With AM05, we obtain for a Ni atom occupying a Pt lattice site (next to 6 Pt and 6 Rh) in Rh₂Pt₇ (P3̄1m) (1 in 21) (remark: doubtful) a N(E) within ~0.4 eV of EF of 1.621 states/eV per atom and a net spin magnetic moment per cell of 2.58 μB.